DFT results

compound; symmetry; theory; magnetic moment per atom [Bohr magnetons per atom]
Na₂SbAsO₆; #146; r2SCAN+rVV10; 0.0